Computed values

formula; space group; system; experiment; theory; remark; result
4H-SiC; -; substitutional beryllium on the carbon site, in its lowest form at each charge; SiC (phase not stated): defect level above the valence band 0.42 eV (for Be, Hall mobility, acceptor, one of two levels of double acceptor, simplified analysis, Hall measurements); HSE; "the same atoms are lower as another defect; not checked against measurements"; "(-/2-) thermodynamic transition level above the valence band edge 2.30 eV; pressure dependence of the (-1/-2) level above E_V, d(E_T − E_V)/dP 7 meV/GPa; pressure coefficient of the depth of the (-1/-2) charge transition level below the conduction band edge -4 meV/GPa"
Cr_W point defect in suspended monolayer 2H-WS₂; -; -; -; dielectric-dependent range-separated hybrid r2SCAN; "a charge is only barely stable; such values missed their lab check"; "(+/0) thermodynamic transition level above the valence band edge 0.09 eV; (+/0) thermodynamic transition level below the conduction band edge 2.84 eV; vacuum-aligned ε(+1/0) -6.34 eV"
manganese atom replacing molybdenum next to a missing selenium atom in a free-standing 2H-MoSe₂ monolayer; -; -; -; r2SCAN+rVV10+SOC; such values missed their lab check; "(-/2-) thermodynamic transition level above the valence band edge 2.02 eV; (-/2-) thermodynamic transition level below the conduction band edge -0.56 eV; vacuum-aligned ε(-1/-2) -3.46 eV"
neighbouring pair of Se vacancies in one Se sublayer of free-standing monolayer 1T-SnSe₂; -; -; -; rev-vdW-DF2; "a shallow level, mostly set by the cell's size; depends on the cell's size; such values missed their lab check"; "(2+/+) thermodynamic transition level above the valence band edge -0.10 eV; (2+/+) thermodynamic transition level below the conduction band edge 0.81 eV; vacuum-aligned ε(+2/+1) -6.27 eV"
β-Ga₂O₃; -; oxygen divacancy, on the O site with 3 Ga neighbours at a mean 1.91 Å and the O site with 4 Ga neighbours at a mean 2.01 Å, net spin 1 μB at charge +3 and 0 μB at charge +2, in a metastable form at charge +2; -; DD-r2SCAN; "one charge is never the lowest (negative U); the pair isn't bound at some charges"; "(3+/2+) thermodynamic transition level above the valence band edge 2.53 eV; (3+/2+) thermodynamic transition level below the conduction band edge 3.01 eV"
interstitial tungsten embedded within a suspended 2H-phase WSe₂ monolayer subjected to 2% equibiaxial compression; -; -; -; HSE; "the same atoms are lower as another defect; such values missed their lab check"; "(2+/+) thermodynamic transition level above the valence band edge -0.05 eV; (2+/+) thermodynamic transition level below the conduction band edge 2.20 eV; vacuum-aligned ε(+2/+1) -5.46 eV; (+/0) thermodynamic transition level above the valence band edge 0.18 eV; (+/0) thermodynamic transition level below the conduction band edge 1.97 eV; vacuum-aligned ε(+1/0) -5.23 eV"
AlSb; -; substitutional molybdenum on the aluminum site; -; HSE; "spin-orbit coupling matters here, and is left out; less sure for a partly filled d or f shell; a charge may not be stable"; "(-/2-) thermodynamic transition level above the valence band edge 1.50 eV; (-/2-) thermodynamic transition level below the conduction band edge 0.26 eV"
As2Se3; C2/m; interstitial Mg; -; HSE; "a lower state may be missing; this method missed its lab check"; "(2+/0) thermodynamic transition level above the valence band edge 0.95 eV; (2+/0) thermodynamic transition level below the conduction band edge 0.07 eV"
GaN; -; gallium antisite on the nitrogen site, in its lowest form at each charge; -; DD-r2SCAN; not checked against measurements; "(0/-) thermodynamic transition level above the valence band edge 2.96 eV; pressure dependence of the (0/-1) level above E_V, d(E_T − E_V)/dP 9 meV/GPa; pressure coefficient of the depth of the (0/-1) charge transition level below the conduction band edge 29 meV/GPa"
rutile TiO₂; -; substitutional palladium on the titanium site; -; HSE; "less sure for a partly filled d or f shell; a charge may not be stable; the host's gap is unsure"; "(0/-) thermodynamic transition level above the valence band edge 1.91 eV; (0/-) thermodynamic transition level below the conduction band edge 1.50 eV; (-/2-) thermodynamic transition level above the valence band edge 2.12 eV; (-/2-) thermodynamic transition level below the conduction band edge 1.29 eV"
amorphous Al₃O₃N with one added Ru atom; -; mean over cells' lowest sites; -; r2SCAN+rVV10 on r2SCAN geometries; "not checked against measurements; a learned potential made the glass"; "(4+/3+) thermodynamic transition level above the valence band edge 0.07 eV; (3+/2+) thermodynamic transition level above the valence band edge 0.80 eV; (2+/+) thermodynamic transition level above the valence band edge 1.67 eV; (+/0) thermodynamic transition level above the valence band edge 2.39 eV; (0/-) thermodynamic transition level above the valence band edge 3.07 eV"
β-Si3N4; P63/m; Y on Si's site, net spin 2 μB at charge +1 and 1 μB at charge 0; -; r²SCAN; "it has rearranged away from the named sites; one charge would lose its carrier to a band; this method missed its lab check"; "(+/0) thermodynamic transition level above the valence band edge -0.10 eV; (+/0) thermodynamic transition level below the conduction band edge 5.09 eV"
monoclinic HfO₂; -; substitutional cobalt on the hafnium site, net spin 5 μB at charge 0 and 4 μB at charge -1; -; DD-r2SCAN; the same atoms are lower as another defect; "(0/-) thermodynamic transition level above the valence band edge 1.34 eV; (0/-) thermodynamic transition level below the conduction band edge 5.24 eV"
amorphous Al₂O₃ with one added Co atom; -; mean over cells' lowest sites; -; HSE06 on r2SCAN geometries; "not checked against measurements; a learned potential made the glass; an electronic state is unsure"; (3+/2+) thermodynamic transition level above the valence band edge 0.29 eV
Mn substitutional at the Hf site of freestanding single-layer 1T-HfS₂; -; -; -; rev-vdW-DF2; such values missed their lab check; "(0/-) thermodynamic transition level above the valence band edge 1.05 eV; (0/-) thermodynamic transition level below the conduction band edge 0.17 eV; vacuum-aligned ε(0/-1) -5.47 eV; (-/2-) thermodynamic transition level above the valence band edge 1.67 eV; (-/2-) thermodynamic transition level below the conduction band edge -0.45 eV; vacuum-aligned ε(-1/-2) -4.85 eV"
tetragonal ZrO₂; -; substitutional aluminum on the zirconium site; -; DD-RSH-CAM; this method missed its lab check; "(2+/+) thermodynamic transition level above the valence band edge 1.91 eV; (2+/+) thermodynamic transition level below the conduction band edge 4.76 eV; (+/-) thermodynamic transition level above the valence band edge 2.26 eV; (+/-) thermodynamic transition level below the conduction band edge 4.41 eV"
2H-MoS2; P63/mmc; P on S's site; -; r2SCAN+rVV10 with HSE06 band edges + a hydrogenic model with r2SCAN's band mass; this method missed its lab check; "(0/-) thermodynamic transition level above the valence band edge 0.09 eV; (0/-) thermodynamic transition level below the conduction band edge 1.39 eV"
B-Ta2O5; C2/c; interstitial Cr; -; r2SCAN with HSE06 band edges; "a lower state may be missing; less sure for a partly filled d or f shell; an unsure finite-size correction; the carriers may be the host's own; a charge may not be stable; the host's gap is unsure"; "(6+/5+) thermodynamic transition level above the valence band edge 0.62 eV; (6+/5+) thermodynamic transition level below the conduction band edge 4.12 eV"
zinc-blende GaSb; F-43m; Te on Sb's site; -; r2SCAN+rVV10 with HSE06 band edges + a hydrogenic model with r2SCAN's band mass; "an unsure finite-size correction; spin-orbit coupling matters here, and is left out; this method missed its lab check"; "(+/0) thermodynamic transition level above the valence band edge 0.88 eV; (+/0) thermodynamic transition level below the conduction band edge 0.00 eV"
C; Fd-3m; yttrium substitutional; -; G₀W₀@r2SCAN + r2SCAN relaxation energies; "not converged with the cell's size; less sure for a partly filled d or f shell; the host's gap may be too narrow; not checked against measurements"; "(+/0) thermodynamic transition level above the valence band edge 1.36 eV; (0/-) thermodynamic transition level above the valence band edge 2.74 eV"
HfSiO4; I41/amd; Y on Hf's site; -; DD-RSH-CAM; "a lower state may be missing; a charge may not be stable; this method missed its lab check"; "(0/-) thermodynamic transition level above the valence band edge 1.50 eV; (0/-) thermodynamic transition level below the conduction band edge 7.37 eV"
Si; -; calcium interstitial defect, net spin 0 μB at charge +2 and 1 μB at charge +1; -; HSE; -; "(2+/+) thermodynamic transition level above the valence band edge 0.89 eV; (2+/+) thermodynamic transition level below the conduction band edge 0.25 eV"
zircon-type ZrSiO₄; -; defect pair of substitutional fluorine on the oxygen site and a hydrogen interstitial defect, in its lowest form at each charge; -; HSE; "the pair may not be bound; not checked against measurements"; "(2+/0) thermodynamic transition level above the valence band edge 3.97 eV; pressure dependence of the (+2/0) level above E_V, d(E_T − E_V)/dP -6 meV/GPa; pressure coefficient of the depth of the (+2/0) charge transition level below the conduction band edge 34 meV/GPa"
hexagonal BN; -; substitutional iridium on the boron site; -; DD-RSH-CAM; "spin-orbit coupling matters here, and is left out; less sure for a partly filled d or f shell"; "(2+/+) thermodynamic transition level above the valence band edge 0.68 eV; (2+/+) thermodynamic transition level below the conduction band edge 6.05 eV; (+/0) thermodynamic transition level above the valence band edge 2.22 eV; (+/0) thermodynamic transition level below the conduction band edge 4.51 eV; (0/-) thermodynamic transition level above the valence band edge 4.51 eV; (0/-) thermodynamic transition level below the conduction band edge 2.22 eV"